compound  symmetry  functional  remark  result
orthorhombic LiInTeS  I2$_{1}$2$_{1}$2$_{1}$  r²SCAN+rVV10  -  mean atomic volume 27.1 Å^3/atom
orthorhombic Ti$_{3}$Sn$_{7}$O$_{20}$  Cmmm  G0W0 from r²SCAN, before the exciton  -  calculated fundamental gap from G0W0 without electron–hole interaction 4.13 eV
orthorhombic CdInAlO$_{4}$ (111)  Cmcm  r2SCAN  perhaps lowered by a distortion  surface formation energy 1.22 J/m²
La5Si3  C2/m  r2SCAN  the magnetic order is undecided  magnetization M 0.08 μ_B/atom
V8GaC4  C2/m  LDA  -  shear modulus μ 92 GPa; elastic modulus 243 GPa
orthorhombic Nd$_{5}$AgTe$_{4}$  Immm  r2SCAN  -  ρ$_{calc}$ 7.04 g/cm3; energy relative to competing phases 25 meV atom⁻¹; electronic density of states at the Fermi level N(E$_{F}$) 0.49 per eV per atom
trigonal GdAl$_{2}$Ge$_{2}$ (0001)  P$\bar{3}$m1  r2SCAN  -  surface formation energy 0.81 J/m²
tetragonal Ga$_{2}$GeS  I$\bar{4}$2d  r2SCAN  -  E$_{g}$^dir (r2SCAN starting bands) 1.35 eV